{"compound": "Al₈P₅As₃", "space_group": "Pm, monoclinic", "method": "DFT (LDA)", "remark": "doubtful: it includes the strain energy of another functional's geometry", "heat of formation [eV per atom]": -0.55}
{"compound": "ZrTaVMoS8", "space_group": "Pmm2", "method": "TM", "net magnetic moment μ [Bohr magnetons per atom]": 0.09}
{"compound": "MoCuF₆", "space_group": "P6₃/mmc, hexagonal", "method": "DFT-PBEsol", "net magnetic moment μ [Bohr magnetons per atom]": 0.12}
{"compound": "GaHgIr₂", "space_group": "P4₂/mmc, tetragonal", "method": "v2-sregTM", "mean density of states in a window of roughly ±0.4 eV centred on E_F [states/eV per atom]": 0.461}
{"compound": "VNbB₂", "space_group": "P2₁/m, monoclinic", "system": "P21/m ordered phase, 40% dissimilar pairs", "method": "MS-PBEl", "remark": "doubtful: it includes the strain energy of another functional's geometry", "E − E(Amm2 ordering) [meV per atom]": 8.282}
{"compound": "CdPb₅S₃Te₃", "space_group": "P3m1, trigonal", "method": "GW (G0W0@r²SCAN)", "calculated direct band gap [eV]": 0.744, "50th-percentile optical transition energy [eV]": 2.869}
{"compound": "InZr₃N", "space_group": "Pm3̄m, cubic", "system": "ε_[001] = -1%, uniaxial", "method": "PET-OMat-S (machine-learned potential)", "energy difference ΔE with respect to the unstrained lattice [meV per atom]": 0.386, "applied uniaxial stress (σ > 0 for tension) [GPa]": -0.702}
{"compound": "NdS₃", "space_group": "Cmcm, orthorhombic", "system": "external pressure of 1 GPa", "method": "rev-vdW-DF2", "net magnetic moment μ [Bohr magnetons per atom]": 0.72}
{"compound": "Pd₄Pt₃", "space_group": "R3, rhombohedral", "method": "r²SCAN+rVV10", "mean density of states in a window of roughly ±0.2 eV centred on E_F [states/eV per atom]": 1.803}
{"compound": "Ta3Cu5", "space_group": "P4/mmm", "system": "+0.8% biaxial strain in the (001) plane", "method": "TASK", "calculated band gap [eV]": 0.00}
{"compound": "WNiCoCu", "space_group": "F-43m", "method": "DFT-PBEsol", "softest optical mode frequency at q = 0 (negative if unstable) [cm⁻¹]": 174.0}
{"compound": "B₂AsSb", "space_group": "R3m, rhombohedral", "method": "DFT-r2SCAN", "Debye temperature from elastic wave velocities [K]": 563.4}
{"compound": "Cu₆Ge", "space_group": "R3̄m, rhombohedral", "system": "external pressure of 2 GPa", "method": "GFN1-xTB (tight binding)", "average volume per atom [A^3/atom]": 14.1}
{"compound": "PtTiGeSi", "space_group": "Pmn2₁, orthorhombic", "method": "DFT-HSE06", "remark": "doubtful: it includes the strain energy of another functional's geometry", "heat of formation [eV per atom]": -0.52}
{"compound": "Co₆BaAs₂", "space_group": "P4/mmm, tetragonal", "system": "+2.4% (001) biaxial strain", "method": "MGGAC", "mean density of states in a window of roughly ±0.2 eV centred on E_F [states/eV per atom]": 0.546, "DOS spin polarization near E_F [%]": -28.59, "largest atomic spin magnetic moment [Bohr magnetons]": 2.125}
{"compound": "cesium magnesium fluoride (CsMgF₃)", "space_group": "Pm3̄m, cubic", "method": "DFT-r2SCAN", "heat of formation [eV per atom]": -3.46}
{"compound": "SnZn₂As₃", "space_group": "Cm, monoclinic", "system": "ordered variant in Cm", "method": "DFT-PBEsol", "average volume per atom [A^3/atom]": 23.9}
{"compound": "Cs2IrF6", "space_group": "Fm-3m", "system": "+3% biaxial strain in the (111) plane", "method": "DFT-r2SCAN", "net magnetic moment μ [Bohr magnetons per atom]": 0.11}
{"compound": "Ti₆CuCo₅", "space_group": "Cmmm, orthorhombic", "system": "using the Co₅CuAl₆ cell parameters", "method": "BLYP", "mean density of states in a window of roughly ±0.4 eV centred on E_F [states/eV per atom]": 1.113}
{"compound": "AlZnTi", "space_group": "P6₃/mmc, hexagonal", "method": "DFT-PBEsol", "mean density of states in a window of roughly ±0.2 eV centred on E_F [states/eV per atom]": 0.394, "polycrystalline shear modulus in the Voigt-Reuss-Hill approximation [GPa]": 88.58, "isotropic Young's modulus in the Voigt–Reuss–Hill (VRH) scheme [GPa]": 212.9, "elastic constant C11 [GPa]": 239.0, "elastic constant C12 [GPa]": 75.54, "elastic constant C13 [GPa]": 58.18}
{"compound": "AlCdPS", "space_group": "R3m, rhombohedral", "method": "DFT-PBEsol", "remark": "without LO-TO splitting", "highest optical phonon frequency at Γ [cm⁻¹]": 420}
{"compound": "AlGaZnS₄", "space_group": "I4̄, tetragonal", "system": "external pressure of 2 GPa", "method": "DFT-r2SCAN", "average volume per atom [A^3/atom]": 20.1}
{"compound": "CrKF₆", "space_group": "R3̄, rhombohedral", "system": "collinear up-up-down state", "method": "DFT-r2SCAN", "net magnetic moment μ [Bohr magnetons per atom]": 0.04}
{"compound": "MgCaC₂N₄", "space_group": "R3̄m, rhombohedral", "method": "GW (G0W0@r²SCAN)", "calculated direct band gap [eV]": 5.942}